| crystal | case | method | remark | spin moment change Δm<sub>s</sub> of the FM slab on coating [μB per molecule] |
|---|---|---|---|---|
| bare Ni(111) surface | ordered monolayer of the carboxylic acid C12H25NO2 (R-COOH → RCOO* + ½ H2, R = 11-aminoundecyl), 3.85 molecules/nm², 1 per cell | optB88-vdW on rev-vdW-DF2 geometries | not checked against measurements; uncertain by about 0.2 μB | 0.1 |
| bare Co(0001) surface | ordered monolayer of the phosphonic acid C12H11O3P (R-PO(OH)2 → RPO3H* + ½ H2, R = biphenyl-4-yl), 3.17 molecules/nm², 1 per cell | rev-vdW-DF2 | not checked against measurements; uncertain by about 0.2 μB | 0.1 |